DFT results

According to HISS, C on O's site next to F on O's site in alpha-quartz SiO2 in P3221 (net spin 0 μB at charge +1 and 1 μB at charge 0) (remark: such values missed their lab check) has an E<sub>em</sub> for electron capture at q = +1 (vertical, if radiative) of 5.57 eV, a vertical photoionisation energy for electron release from charge state 0 of 8.14 eV, a vertical emission energy for recombination of a valence band hole with the defect in charge state 0 of 0.84 eV and a vertical optical transition energy for hole ionization at q = +1 of 3.41 eV. At the DD-r2SCAN level, Cu on La's site in hexagonal La2O3 in P-3m1 (net spin 1 μB at charge +1 and 0 μB at charge 0) (remark: it has rearranged away from the named sites; the same atoms are lower as another defect; the host also self-traps holes; such values missed their lab check) shows a vertical emission energy for recombination of a valence band hole with the defect in charge state 0 of 0.16 eV and a vertical optical transition energy for hole ionization at q = +1 of 2.40 eV. According to HSE06, a nearest-neighbor Ti<sub>Hf</sub>–V<sub>O</sub> pair in monoclinic HfO<sub>2</sub> in No. 14 (on the O site with 4 Hf neighbours at a mean 2.20 Å, net spin 1 μB at charge -1 and 2 μB at charge -2) (remark: the host also self-traps holes; such energies were too low in their lab check) has a vertical emission energy for recombination of a valence band hole with the defect in charge state -2 of 4.37 eV. According to r2SCAN, interstitial Zr in monoclinic ZrO2 in P21/c (net spin 0 μB at charge +2 and 1 μB at charge +1) (remark: a lower electronic state was found; such energies were too low in their lab check) has an E<sub>em</sub> for electron capture at q = +2 (vertical, if radiative) of 0.26 eV and a vertical photoionisation energy for electron release from charge state +1 of 1.64 eV. According to DD-r2SCAN, a nearest-neighbor N<sub>O</sub>–Si<sub>Ga</sub> pair in InGaZnO<sub>4</sub> in No. 10 (with its cations ordered, on the O site with 2 Ga + 2 Zn neighbours at a mean 2.03 Å, net spin 1 μB at charge +3 and 0 μB at charge +2) (remark: the pair isn't bound at some charges; such values missed their lab check) has an E<sub>em</sub> for electron capture at q = +3 (vertical, if radiative) of 0.99 eV and a vertical optical transition energy for hole ionization at q = +3 of 3.10 eV. At the HSE06 level, Sn on Ga's site next to a vacancy of Ga in zinc-blende GaAs in F-43m (net spin 1 μB at charge -1 and 0 μB at charge -2) (remark: such energies were too low in their lab check) shows an E<sub>em</sub> for electron capture at q = -1 (vertical, if radiative) of 0.62 eV and a vertical optical transition energy for hole ionization at q = -1 of 0.72 eV. At the r2SCAN level, a nearest-neighbor Sc<sub>Hf</sub>–V<sub>O</sub> pair in ordered Hf<sub>0.5</sub>Zr<sub>0.5</sub>O<sub>2</sub> in No. 7 (on the O site with 2 Hf + 1 Zr neighbours at a mean 2.11 Å, net spin 0 μB at charge +1 and 1 μB at charge 0) (remark: the host also self-traps holes; such energies were too low in their lab check) shows a vertical emission energy for recombination of a valence band hole with the defect in charge state 0 of 2.19 eV and a vertical optical transition energy for hole ionization at q = +1 of 4.23 eV. At the HISS level, the Tc<sub>Al</sub> defect in α-Al<sub>2</sub>O<sub>3</sub> in No. 167 (net spin 2 μB at charge +2 and 3 μB at charge +1) (remark: such values missed their lab check) shows an E<sub>em</sub> for electron capture at q = +2 (vertical, if radiative) of 6.85 eV, a vertical photoionisation energy for electron release from charge state +1 of 9.32 eV, a vertical emission energy for recombination of a valence band hole with the defect in charge state +1 of 0.13 eV and a vertical optical transition energy for hole ionization at q = +2 of 2.59 eV. According to HISS, Be on Ga's site next to a vacancy of O in β-Ga2O3 in C2/m (on the Ga site with 6 O neighbours at a mean 2.00 Å and the O site with 3 Ga neighbours at a mean 1.87 Å, net spin 1 μB at charge 0 and 0 μB at charge -1, in a metastable form at charge 0) (remark: one charge is never the lowest (negative U); the host also self-traps holes; such values missed their lab check) has a vertical emission energy for recombination of a valence band hole with the defect in charge state -1 of 1.60 eV and a vertical optical transition energy for hole ionization at q = 0 of 4.64 eV. At the r2SCAN level, a nearest-neighbor Ge<sub>Si</sub>–V<sub>Si</sub> pair in 4H-SiC (on the hexagonal site of Si and the hexagonal site of Si, net spin 3 μB at charge -1 and 2 μB at charge -2, in a metastable form at charge -2) (remark: the spin is unsure; the pair isn't bound at some charges; such energies were too low in their lab check) shows an E<sub>em</sub> for electron capture at q = -1 (vertical, if radiative) of 0.25 eV, a vertical photoionisation energy for electron release from charge state -2 of 0.86 eV, a vertical emission energy for recombination of a valence band hole with the defect in charge state -2 of 1.75 eV and a vertical optical transition energy for hole ionization at q = -1 of 2.36 eV. At the DD-r2SCAN level, the Co<sub>Ti</sub> defect in rutile TiO<sub>2</sub> (net spin 4 μB at charge -1 and 3 μB at charge -2) (remark: the spin is unsure; depends on the cell's size; the host also self-traps holes; such values missed their lab check) shows a vertical emission energy for recombination of a valence band hole with the defect in charge state -2 of 0.64 eV and a vertical optical transition energy for hole ionization at q = -1 of 2.17 eV. At the r2SCAN level, Be on Ga's site next to a vacancy of Ga in wurtzite GaN in P63mc (net spin 2 μB at charge -2 and 1 μB at charge -3) (remark: the pair isn't bound at some charges; such energies were too low in their lab check) shows an E<sub>em</sub> for electron capture at q = -2 (vertical, if radiative) of 0.23 eV, a vertical photoionisation energy for electron release from charge state -3 of 1.04 eV, a vertical emission energy for recombination of a valence band hole with the defect in charge state -3 of 1.32 eV and a vertical optical transition energy for hole ionization at q = -2 of 2.14 eV. According to DD-r2SCAN, N on Si's site next to interstitial Ni in diamond cubic Si in Fd-3m (net spin 1 μB at charge 0 and 0 μB at charge -1) (remark: such values missed their lab check) has an E<sub>em</sub> for electron capture at q = 0 (vertical, if radiative) of 0.53 eV, a vertical photoionisation energy for electron release from charge state -1 of 0.79 eV, a vertical emission energy for recombination of a valence band hole with the defect in charge state -1 of 0.36 eV and a vertical optical transition energy for hole ionization at q = 0 of 0.62 eV. According to r2SCAN, the Co<sub>Y</sub> defect in cubic Y<sub>2</sub>O<sub>3</sub> in No. 206 (on the Y site with 6 O neighbours at a mean 2.28 Å, net spin 5 μB at charge +3 and 6 μB at charge +2) (remark: the same atoms are lower as another defect; may be a broken-symmetry spin state; the spin is unsure; one charge would lose its carrier to a band; such energies were too low in their lab check) has an E<sub>em</sub> for electron capture at q = +3 (vertical, if radiative) of 4.25 eV. At the DD-r2SCAN level, a nearest-neighbor Mg<sub>Si</sub>–Si<sub>N</sub> pair in β-Si<sub>3</sub>N<sub>4</sub> in No. 176 (on the N site with 3 Si neighbours at a mean 1.73 Å, net spin 1 μB at charge 0 and 0 μB at charge -1, in a metastable form at charge -1) (remark: such values missed their lab check) shows an E<sub>em</sub> for electron capture at q = 0 (vertical, if radiative) of 1.51 eV, a vertical photoionisation energy for electron release from charge state -1 of 3.32 eV, a vertical emission energy for recombination of a valence band hole with the defect in charge state -1 of 3.64 eV and a vertical optical transition energy for hole ionization at q = 0 of 5.44 eV. At the HSE06 level, the Rh<sub>In</sub> defect in bixbyite In<sub>2</sub>O<sub>3</sub> (on the In site with 6 O neighbours at a mean 2.18 Å, net spin 2 μB at charge +2 and 1 μB at charge +1) (remark: such energies were too low in their lab check) shows an E<sub>em</sub> for electron capture at q = +2 (vertical, if radiative) of 1.30 eV. At the HISS level, the Os<sub>Mg</sub> defect in MgO (net spin 2 μB at charge +2 and 1 μB at charge +1) (remark: such values missed their lab check) shows an E<sub>em</sub> for electron capture at q = +2 (vertical, if radiative) of 3.51 eV, a vertical photoionisation energy for electron release from charge state +1 of 6.01 eV, a vertical emission energy for recombination of a valence band hole with the defect in charge state +1 of 1.80 eV and a vertical optical transition energy for hole ionization at q = +2 of 4.30 eV. According to DD-r2SCAN, the V<sub>Ge</sub> defect in rutile GeO<sub>2</sub> in No. 136 (net spin 2 μB at charge 0 and 1 μB at charge -1) (remark: the same atoms are lower as another defect; such values missed their lab check) has an E<sub>em</sub> for electron capture at q = 0 (vertical, if radiative) of 1.24 eV, a vertical photoionisation energy for electron release from charge state -1 of 3.88 eV, a vertical emission energy for recombination of a valence band hole with the defect in charge state -1 of 1.12 eV and a vertical optical transition energy for hole ionization at q = 0 of 3.76 eV. At the HSE06 level, a nearest-neighbor V<sub>Al</sub>–V<sub>N</sub> pair in AlN (net spin 1 μB at charge -1 and 0 μB at charge -2) (remark: such energies were too low in their lab check) shows an E<sub>em</sub> for electron capture at q = -1 (vertical, if radiative) of 1.84 eV, a vertical photoionisation energy for electron release from charge state -2 of 3.91 eV, a vertical emission energy for recombination of a valence band hole with the defect in charge state -2 of 1.68 eV and a vertical optical transition energy for hole ionization at q = -1 of 3.75 eV. According to HSE06, the Te<sub>i</sub> defect in CdTe (net spin 1 μB at charge +1 and 0 μB at charge 0) (remark: such energies were too low in their lab check) has an E<sub>em</sub> for electron capture at q = +1 (vertical, if radiative) of 0.89 eV, a vertical photoionisation energy for electron release from charge state 0 of 1.43 eV, a vertical emission energy for recombination of a valence band hole with the defect in charge state 0 of 0.08 eV and a vertical optical transition energy for hole ionization at q = +1 of 0.62 eV. According to DD-r2SCAN, the Bi<sub>Si</sub> defect in sinoite (Si<sub>2</sub>N<sub>2</sub>O) (net spin 1 μB at charge 0 and 0 μB at charge -1) (remark: such values missed their lab check) has an E<sub>em</sub> for electron capture at q = 0 (vertical, if radiative) of 3.50 eV, a vertical photoionisation energy for electron release from charge state -1 of 5.85 eV, a vertical emission energy for recombination of a valence band hole with the defect in charge state -1 of 2.19 eV and a vertical optical transition energy for hole ionization at q = 0 of 4.54 eV. According to HISS, the Pt<sub>Ga</sub> defect in GaP (net spin 1 μB at charge 0 and 0 μB at charge -1) (remark: the spin is unsure; a lower electronic state was found; such values missed their lab check) has an E<sub>em</sub> for electron capture at q = 0 (vertical, if radiative) of 1.28 eV, a vertical photoionisation energy for electron release from charge state -1 of 1.73 eV, a vertical emission energy for recombination of a valence band hole with the defect in charge state -1 of 0.81 eV and a vertical optical transition energy for hole ionization at q = 0 of 1.26 eV. At the r2SCAN level, the V<sub>As</sub> defect in AlAs (net spin 0 μB at charge +3 and 1 μB at charge +2) (remark: one charge is never the lowest (negative U); such energies were too low in their lab check) shows an E<sub>em</sub> for electron capture at q = +3 (vertical, if radiative) of 1.23 eV and a vertical optical transition energy for hole ionization at q = +3 of 0.58 eV.